Task: estimate the DFT (r2SCAN) result for In<sub>5</sub>ZnBa<sub>6</sub> (space group Cmmm, #65).
Answer: reflectance (450 nm) 63 %, reflectance (550 nm) 67 %, reflectance (633 nm) 65 % and reflectance (650 nm) 64 %

Task: estimate the r2SCAN+rVV10 result for Sc3Bi2Se (space group C2/m).
Answer: reflectance (450 nm) 43 %, reflectance (550 nm) 41 %, reflectance (633 nm) 40 % and reflectance (650 nm) 39 %

Task: estimate the DFT (r2SCAN) result for Ni<sub>6</sub>MoMg (space group P4/mmm, #123).
Answer: reflectance (450 nm) 68 %, reflectance (550 nm) 68 %, reflectance (633 nm) 68 % and reflectance (650 nm) 68 %

Q: What does DFT (r2SCAN) give for Ga<sub>3</sub>Y<sub>2</sub>Ge (space group Pmm2, #25)?
A: The reflectance (450 nm) is 50 %, the reflectance (550 nm) is 58 %, the reflectance (633 nm) is 60 % and the reflectance (650 nm) is 60 %.